Cl on O's site in amorphous Ga-Zn oxide (Ga:Zn = 1:2), at an O site originally bonded to Ga at 1.92 Å, Zn at 1.96 Å, Zn at 1.99 Å, Zn at 2.09 Å
functional: HISS
remark: a learned potential made the glass; not checked against measurements; one site in one model; includes a lasting rearrangement of the glass
transition level ε(+1/−1) measured down from the CBM: -0.36 eV

interstitially incorporated O₂ molecule in amorphous gallium-zinc oxide (Ga:Zn molar ratio of 2:1), at a site beside a void where it rests at charge 0 as a triplet O2 molecule, with O bonded to Zn at 2.34 Å, Zn at 2.48 Å, and O bonded to Zn at 2.37 Å
functional: r2SCAN meta-GGA
remark: a learned potential made the glass; not checked against measurements, and a related check on crystals missed; one site in one model; includes a lasting rearrangement of the glass
transition level ε(0/−2) measured down from the CBM: 0.86 eV
transition level ε(0/−1) measured down from the CBM: 1.18 eV
transition level ε(−1/−2) measured down from the CBM: 0.54 eV

N on O's site in amorphous In-Ga-Zn oxide (In:Ga:Zn = 2:3:1), at an O site originally bonded to Ga at 1.81 Å, Ga at 1.87 Å, In at 2.25 Å
functional: DD-PBE0
remark: a learned potential made the glass; not checked against measurements, and a related check on crystals missed; one site in one model
transition level ε(+1/−1) measured down from the CBM: 1.61 eV
transition level ε(+1/−1) measured from the VBM: 2.00 eV

N on O's site in amorphous InGaZnO4 (cooled at 270 K/ps), mean over sites
functional: HSE06 hybrid DFT
remark: a learned potential made the glass; not checked against measurements, and a related check on crystals missed; a single hole may be bound too weakly
transition level ε(+1/0) measured down from the CBM: 0.79 eV
transition level ε(0/−1) measured down from the CBM: 0.93 eV
transition level ε(+1/0) measured from the VBM: 1.67 eV
transition level ε(0/−1) measured from the VBM: 1.51 eV

interstitial hydrogen in amorphous indium gallium oxide (In:Ga = 3:1), simulation cell of 180 atoms, sample ID 2
functional: HSE06 hybrid DFT
remark: a learned potential made the glass; not checked against measurements; the RPA puts such levels lower in energy
energy below the CB edge at which the formation energies of the most stable +1 site and the most stable -1 site cross (hydride only for charge -1): -1.16 eV
E_CBM − ε(+1/-1), each charge state in its own ground-state site: -0.85 eV

interstitial H in amorphous In-Ga oxide (In:Ga = 2:1), 180-atom sample no. 7
functional: HSE06 (relaxed in HSE06)
remark: a learned potential made the glass; not checked against measurements; the RPA puts such levels lower in energy
energy below the CB edge at which the formation energies of the most stable +1 site and the most stable -1 site cross (hydride only for charge -1): -1.12 eV
E_CBM − ε(+1/-1), each charge state in its own ground-state site: -0.99 eV

self-trapped holes (a peroxide at charge +2) in amorphous In-Ga-Zn oxide (In:Ga:Zn = 1:4:1), on atoms within a few Å of an O site at the top of the valence band, originally bonded to Ga at 1.80 Å, In at 2.07 Å, Zn at 2.09 Å
functional: r2SCAN meta-GGA
remark: a learned potential made the glass; not checked against measurements, and a related check on crystals missed; a single hole may be bound too weakly; one site in one model; includes a lasting rearrangement of the glass
transition level ε(+2/+1) measured down from the CBM: 1.37 eV
transition level ε(+2/+1) measured from the VBM: 0.41 eV

V_O in a-In-Ga-Zn-O (In:Ga:Zn = 3:1:2), sample mean
functional: DD-PBE0
remark: a learned potential made the glass; not checked against measurements; some of its traps are shallow in r2SCAN, and may ionise in a larger cell
E_CBM − ε(+2/0), each charge state in its own ground-state site: -0.09 eV

substitutional F on the O site in amorphous In-Zn-O (In:Zn = 2:1), O site, d(O–In) = 2.13, 2.17, 2.18, 2.24 Å in the pristine structure
functional: HSE06 (relaxed in HSE06)
remark: a learned potential made the glass; not checked against measurements; one site in one model; includes a lasting rearrangement of the glass; the glass itself moved as HSE06 relaxed it
transition level ε(+1/−1) measured down from the CBM: -1.47 eV

substitutional F on the O site in amorphous Ga-Zn-O (Ga:Zn = 5:1), O site, first coordination shell in the undefected structure: 3 Ga at 1.83, 1.84, 1.92 Å
functional: r2SCAN meta-GGA
remark: a learned potential made the glass; not checked against measurements; one site in one model; the ion has left its site, so it's more like an interstitial near a neutral vacancy
transition level ε(+1/−1) measured down from the CBM: -0.03 eV

H_i defect in amorphous In-Ga-Zn oxide, cation ratio In:Ga:Zn = 1:3:6, simulation cell of 154 atoms, sample ID 4
functional: HISS
remark: a learned potential made the glass; not checked against measurements
energy below the CB edge at which the formation energies of the most stable +1 site and the most stable -1 site cross (hydride only for charge -1): 0.21 eV
E_CBM − ε(+1/-1), each charge state in its own ground-state site: 0.47 eV

interstitially incorporated O₂ molecule in amorphous indium-zinc oxide (In:Zn molar ratio of 5:1), site by a void, relaxed structure for q = 0: triplet O₂, zero metal coordination on each O
functional: HISS
remark: a learned potential made the glass; not checked against measurements, and a related check on crystals missed; one site in one model
transition level ε(0/−2) measured down from the CBM: 0.99 eV

F on O's site in amorphous In-Ga-Zn oxide (In:Ga:Zn = 2:1:2), at an O site originally bonded to Zn at 1.98 Å, In at 2.08 Å, In at 2.09 Å
functional: r2SCAN meta-GGA
remark: a learned potential made the glass; not checked against measurements; one site in one model; in a larger cell the conduction band may take its electrons
transition level ε(+1/−1) measured down from the CBM: -0.87 eV

substitutional nitrogen impurity (N_O) in amorphous In-Ga-Zn-O of composition In:Ga:Zn = 4:1:1, O site, first coordination shell in the undefected structure: 3 In at 2.08, 2.12, 2.13 Å
functional: DD-PBE0
remark: a learned potential made the glass; not checked against measurements, and a related check on crystals missed; a single hole may be bound too weakly; one site in one model
transition level ε(+1/0) measured down from the CBM: 0.99 eV
transition level ε(0/−1) measured down from the CBM: -0.17 eV
transition level ε(+1/0) measured from the VBM: 1.88 eV
transition level ε(0/−1) measured from the VBM: 3.04 eV

substitutional nitrogen impurity (N_O) in amorphous In-Ga-Zn-O of composition In:Ga:Zn = 1:2:1, fourfold O site in the pristine host, with Zn at 1.99 Å, In at 2.16 and 2.23 Å, and Ga at 2.18 Å
functional: DD-PBE0
remark: a learned potential made the glass; not checked against measurements, and a related check on crystals missed; one site in one model
transition level ε(+1/−1) measured down from the CBM: 1.79 eV
transition level ε(+1/−1) measured from the VBM: 2.01 eV

interstitial hydrogen in amorphous indium gallium oxide (In:Ga = 1:5), site-averaged
functional: HISS
remark: a learned potential made the glass; not checked against measurements
position of the (+1/-1) defect level below the bottom of the conduction band (hydride centres only in the -1 state): -0.16 eV

V_O in a-In-Ga-Zn-O (In:Ga:Zn = 5:1:3), simulation cell of 168 atoms, sample ID 2
functional: r2SCAN meta-GGA
remark: a learned potential made the glass; not checked against measurements; the RPA puts such levels lower in energy
E_CBM − ε(+2/0), each charge state in its own ground-state site: -0.59 eV

peroxo defect of charge +2 arising from hole self-trapping in noncrystalline In-Zn oxide (In:Zn molar ratio 1:2), on atoms within a few Å of an O site at the top of the valence band, originally bonded to Zn at 1.99 Å, In at 2.12 Å, In at 2.41 Å, Zn at 2.49 Å
functional: r2SCAN meta-GGA
remark: a learned potential made the glass; not checked against measurements, and a related check on crystals missed; a single hole may be bound too weakly; one site in one model; includes a lasting rearrangement of the glass; a lower form of another sort isn't counted
transition level ε(+2/+1) measured down from the CBM: 0.81 eV
transition level ε(+2/+1) measured from the VBM: 0.07 eV

substitutional fluorine impurity (F_O) in amorphous In-Ga-Zn-O of composition In:Ga:Zn = 5:1:6, O position, pre-defect bond distances (Å): 2.03 (In), 2.05 (Zn), 2.09 (In), 2.44 (Zn)
functional: r2SCAN meta-GGA
remark: a learned potential made the glass; not checked against measurements; one site in one model; in a larger cell the conduction band may take its electrons
transition level ε(+1/−1) measured down from the CBM: -1.05 eV

an O vacancy holding two H in amorphous In-Ga-Zn oxide (In:Ga:Zn = 10:1:1), mean over sites
functional: HSE06 (relaxed in HSE06)
remark: a learned potential made the glass; not checked against measurements; the RPA puts such levels lower in energy
transition level ε(+2/0) measured down from the CBM: -1.00 eV
E_CBM − ε(+2/0), with any energy-lowering hop made in each charge state: -0.88 eV

substitutional nitrogen impurity (N_O) in amorphous In-Ga-Zn-O of composition In:Ga:Zn = 3:2:1, O site with Ga–O = 1.84 Å and In–O = 2.08, 2.11 Å before defect formation
functional: DD-PBE0
remark: a learned potential made the glass; not checked against measurements, and a related check on crystals missed; one site in one model
transition level ε(+1/−1) measured down from the CBM: 0.73 eV
transition level ε(+1/−1) measured from the VBM: 2.59 eV

Nb substituting for B in free-standing single-layer h-BN
functional: r2SCAN+rVV10
remark: the conduction band edge is a weakly bound state; such values missed their lab check
transition level ε(+2/+1) measured down from the CBM: 6.88 eV
transition level ε(+1/0) measured down from the CBM: 3.78 eV
transition level ε(0/−1) measured down from the CBM: 1.05 eV

O_i defect in amorphous In-Ga-Zn oxide, cation ratio In:Ga:Zn = 4:2:3, at a site where it rests at charge 0 as a peroxide ion, with O bonded to Zn at 1.91 Å, Zn at 2.05 Å, and O bonded to In at 2.13 Å, In at 2.28 Å, In at 2.52 Å
functional: HSE06 hybrid DFT
remark: a learned potential made the glass; not checked against measurements, and a related check on crystals missed; the RPA puts such levels lower in energy; one site in one model
transition level ε(0/−2) measured down from the CBM: 0.29 eV

substitutional F on the O site in amorphous In-Ga-O (In:Ga = 1:2), O site, d(O–Ga) = 1.88, 1.94, 2.03, 2.07 Å in the pristine structure
functional: HSE06 hybrid DFT
remark: a learned potential made the glass; not checked against measurements; one site in one model; includes a lasting rearrangement of the glass
transition level ε(+1/−1) measured down from the CBM: -0.57 eV